Si(100)-(2×1), with one H on each dimer atom, band of the rock of CH3 bonded to Si (the 3rd highest in wavenumber of 3 such; one mode per cell) at the reacting site after the step Si-H* + SiMe3(NMe2) → Si-SiMe3* + HNMe2, 1.2 nm² cell by r2SCAN+rVV10 (remark: not checked against measurements; the product may have lower forms) -> IR band intensity per simulation cell (electric field along the surface normal) 0.0 km/mol
alpha-cristobalite SiO<sub>2</sub> (101) surface carrying 4.9 × 10¹⁴ single silanols/cm², band of the rock of CH3 bonded to Al (mixed with the motion of the slab's own bonds; the higher in wavenumber of 2 such; 2 modes per cell) at the reacting site after the step Hf-O-H* + AlMe3 → Hf-O-AlMe2* + CH4 (earlier: HfCl4 binds at O-H and loses Cl as HCl, then H2O replaces the grafted group's Cl with OH, releasing HCl (three times)), slab model with a cell area of 1.6 nm² by PBEsol (remark: not checked against measurements; the product may have lower forms; less sure, as it couples to atoms that were held; rough, from few k-points) -> in-plane infrared intensity I<sub>x</sub> + I<sub>y</sub> per cell 250 km/mol
bare (111)-oriented Rh, band of the antisymmetric Rh-C stretch of C bonded to O and three Rh (mixed with the skeletal bend at C bonded to O and three Rh; skeletal bend at Rh bonded to C and 9 Rh; 2 modes per cell) at the reacting site after the step CoCp(CO)2 → Co(C5H5)(CO)* + CO*, slab model with a cell area of 1.0 nm² by PBEsol (remark: not checked against measurements; the product may have lower forms) -> IR band intensity per simulation cell (electric field along the surface normal) 0.0 km/mol
bare Cu(111), band of the in-plane vibration of H bonded to three Cu (the higher in wavenumber of 2 such; one mode per cell) at the reacting site after the step aniline → NHPh* + H* (aniline dissociates at a bond to H), 0.9 nm² cell by rev-vdW-DF2 (remark: not checked against measurements; the product may have lower forms) -> IR band intensity per simulation cell (electric field along the surface normal) 0.1 km/mol
hydroxylated hexagonal La<sub>2</sub>O<sub>3</sub>(0001) surface with 10.0 OH/nm², band of the bend of OH bonded to three La (the 4th highest in wavenumber of 4 such; one mode per cell) at the reacting site before the step O-H* + HfCl4 → O-HfCl3* + HCl, slab model with a cell area of 1.2 nm² by PBEsol (remark: not checked against measurements; one of several forms of this termination) -> IR band intensity per simulation cell (electric field along the surface normal) 0.4 km/mol
amorphous InGaZnO4 with 6.9 OH per nm², band of the wag of SiH2 bonded to two O (mixed with the Si-O stretch of OH bonded to Si; one mode per cell) at the reacting site after the step O-SiH3* + H2O → O-SiH2(OH)* + H2 (earlier: SiH3(NiPr2) binds at O-H and loses NiPr2 as HNiPr2), 1.2 nm² cell by rev-vdW-DF2 (remark: not checked against measurements; one small patch, and a learned potential made the glass; the product may have lower forms) -> IR band intensity per simulation cell (electric field along the surface normal) 0.0 km/mol
NH<sub>2</sub>/NH-terminated β-Si<sub>3</sub>N<sub>4</sub>(0001) (6.0 NH<sub>2</sub> nm⁻², 6.0 NH nm⁻²), band of the rock of NH2 bonded to Si (the 2nd highest in wavenumber of 3 such; one mode per cell) at the reacting site before the step N-H* + N-Hf(NH2)3* → (N)2Hf(NH2)2* + NH3 (earlier: HfCl4 binds at N-H and loses Cl as HCl, then NH3 replaces the grafted group's Cl with NH2, releasing HCl (three times)), slab model with a cell area of 1.5 nm² by rev-vdW-DF2 (remark: not checked against measurements) -> IR band intensity per simulation cell (electric field along the surface normal) 2.1 km/mol
saturated GaN(10-10) with one Ga–NH<sub>2</sub> bond per topmost Ga and one N–H bond per topmost N, band of the N-H stretch of weakly hydrogen-bonded NH bonded to three Ga (one mode per cell) at the reacting site after the step N-H* + HfCl4 → N-HfCl3* + HCl, slab model with a cell area of 1.0 nm² by PBEsol (remark: not checked against measurements; the product may have lower forms) -> IR band intensity per simulation cell (electric field along the surface normal) 39 km/mol
saturated AlN(10-10) with one Al–NH<sub>2</sub> bond per topmost Al and one N–H bond per topmost N, band of the twist of NH2 bonded to Al and Hf (mixed with the bend of NH bonded to three Al; wag of NH2 bonded to Al and Hf; one mode per cell) at the reacting site after the step N-H* + HfCl4 → N-HfCl3* + HCl, slab model with a cell area of 0.9 nm² by PBEsol (remark: not checked against measurements; the product may have lower forms) -> IR band intensity per simulation cell (electric field along the surface normal) 50 km/mol
bare Ru(0001), band of the in-plane vibration of H bonded to three Ru (the higher in wavenumber of 2 such; one mode per cell) at the reacting site before the step OMe* + H* → MeOH (earlier: MeOH dissociates at a bond to H), 1.0 nm² cell by r2SCAN+rVV10 (remark: not checked against measurements) -> IR band intensity per simulation cell (electric field along the surface normal) 0.2 km/mol
bare Al(111), band of the symmetric Al-Mo stretch of Mo bonded to four Al and four Cl (mixed with the motion of the slab's own bonds; Al-Cl stretch of Cl bonded to Al and Mo; one mode per cell) at the reacting site before the step MoCl4* → MoCl3* + Cl* (earlier: MoCl5 dissociates at its bond to Cl), 1.1 nm² cell by PBEsol (remark: not checked against measurements) -> IR band intensity per simulation cell (electric field along the surface normal) 0.1 km/mol
hydroxylated α-Al<sub>2</sub>O<sub>3</sub>(0001) with a bridging OH density of 15.3 nm⁻², band of the O-H stretch of hydrogen-bonded OH bonded to two Al (one mode per cell) at the reacting site after the step O-H* + SiH3(NSi2H6) → O-SiH3* + disilazane, slab model with a cell area of 1.4 nm² by r2SCAN+rVV10 (remark: not checked against measurements; the product may have lower forms) -> IR band intensity per simulation cell (electric field along the surface normal) 52 km/mol
bare (110)-oriented Mo, band of the rock of CH3 bonded to Mo and Si (mixed with the rock of CH3 bonded to Si; the highest in wavenumber of 3 such; one mode per cell) at the reacting site before the step Cl* + SiMe3* → SiMe3Cl (earlier: SiMe3Cl dissociates at its bond to Cl), slab model with a cell area of 1.1 nm² by rev-vdW-DF2 (remark: not checked against measurements) -> IR band intensity per simulation cell (electric field along the surface normal) 27 km/mol
hydroxylated m-HfO<sub>2</sub>(-111) with 2.3 terminal and 2.3 bridging OH groups per nm², band of the Hf-O stretch of O bonded to two Hf and Ru (mixed with the antisymmetric Hf-O stretch of O bonded to three Hf and Ru; Ru-O stretch of O bonded to two Hf and Ru; the higher in wavenumber of 2 such; one mode per cell) at the reacting site after the step O-H* + RuCp2 → O-Ru(C5H5)* + CpH, slab model with a cell area of 1.3 nm² by r2SCAN+rVV10 (remark: not checked against measurements; the product may have lower forms; less sure, as it couples to atoms that were held) -> IR band intensity per simulation cell (electric field along the surface normal) 37 km/mol
bare Ir(111), band of the skeletal bend at C bonded to three C and Pt (mixed with the rock of CH2 bonded to C and Ir; the 3rd highest in wavenumber of 3 such; one mode per cell) at the reacting site after the step Pt(MeCp)Me3 → C9H15Pt* + H* (Pt(MeCp)Me3 dissociates at a C-H bond of the ring's methyl), 1.0 nm² cell by PBEsol (remark: not checked against measurements; the product may have lower forms) -> IR band intensity per simulation cell (electric field along the surface normal) 0.0 km/mol
clean InAs(110), band of the symmetric Si-C stretch of CH3 bonded to Si (one mode per cell) at the reacting site after the step SiMe3(NMe2) → SiMe3* + NMe2*, slab model with a cell area of 1.6 nm² by PBEsol (remark: not checked against measurements; the product may have lower forms; rough, from few k-points) -> in-plane infrared intensity I<sub>x</sub> + I<sub>y</sub> per cell 32 km/mol